DFT results

Formula & Symmetry & Case & Method & Calculated band-gap energy [eV] \\
\hline
In$_{3}$TeIS & P3m1 & - & hybrid DFT (HSE06) & 0.00 \\
InSiTe2S & C2 & at 1 GPa & HSE06+D3(BJ) & 0.86 \\
Ti$_{2}$Ge & P6$_{3}$/mmc & cell parameters taken from Ti$_{2}$Sn & DFT (PBEsol) & 0.00 \\
Y3Sc2GaN6 & C2/m & on the lattice of Y3Sc2InN6 & DD-PBE0 & 1.26 \\
Al$_{3}$BAs$_{2}$P$_{2}$ & Fmm2 & - & hybrid DFT (HSE06) & 1.59 \\
TiMo2N & P4/nmm & - & HISS & 0.00 \\
Zn$_{2}$HfO$_{4}$ & Cmmm & - & PBE0 & 4.64 \\
Rb$_{2}$NaGaI$_{4}$ & P2/m & external pressure of 2 GPa & hybrid DFT (HSE06) & 3.63 \\